Computed values

Calculations on CoFe2Ni (space group Pmm2) with DFT-PBE yield a DOS within ~0.2 eV of E_F of 1.043 states/eV per atom, a spin polarization ratio near the Fermi energy of -68.47 %, a largest atomic spin magnetic moment of 2.583 μ_B, an intraband plasma frequency ω_p (isotropic average) of 5.604 eV and a direction-averaged ρλ of 7.881 10⁻¹⁶ Ω m².

With DFT-PBEsol, we obtain for LaZnSbS (space group P4/nmm) (-4.5% biaxial strain parallel to (100)) (remark: doubtful) a DOS within ~0.2 eV of E_F of 0.109 states/eV per atom.